Computed values

When the H-transfer step from adsorbed CH₃C(O)₂CHC(C)O to the Mo(110) surface, CH₃C(O)₂CHC(C)O* → CH₃C(O)₂CC(C)O* + H* is calculated with harmonic transition-state theory on rev-vdW-DF2 (remark: this method missed its lab check on barriers), the log₁₀ of the forward rate constant k_f (s⁻¹) at 200 °C is 0.7, the log₁₀ of the forward rate constant k_f (s⁻¹) at 300 °C is 2.9, the log₁₀ of the forward rate constant k_f (s⁻¹) at 400 °C is 4.5 and the log10 of the backward rate constant in site⁻¹ s⁻¹ at 300 °C and unit coverages is 3.7.
We ran harmonic transition-state theory on rev-vdW-DF2 on scission of surface-bound CCHCH(O)CC into surface-bound CCCHO and CHC on Ru(101̄5) (remark: this method missed its lab check on barriers) and found that its log₁₀ of the forward rate constant k_f (s⁻¹) at 200 °C is 4.1, its log₁₀ of the forward rate constant k_f (s⁻¹) at 300 °C is 5.8, its log₁₀ of the forward rate constant k_f (s⁻¹) at 400 °C is 7.1 and its log10 of the backward rate constant in site⁻¹ s⁻¹ at 300 °C and unit coverages is -2.3.